Simulation summary

formula & space group & method & gap slope with pressure [meV/GPa] & computed gap slope with log volume [eV] & computed least direct gap slope with log volume [eV] & hydrostatic bulk modulus [GPa] \\
\hline
K2Ba3Cu2Sb2S10 & C2/m & r2SCAN+rVV10 & -49.1 & 1.67 & 1.65 & 34.1 \\
RbV$_{3}$O$_{6}$(SeO$_{3}$)$_{2}$ & P6$_{3}$ & r2SCAN meta-GGA & -2.3 & 0.08 & 0.07 & 35.1 \\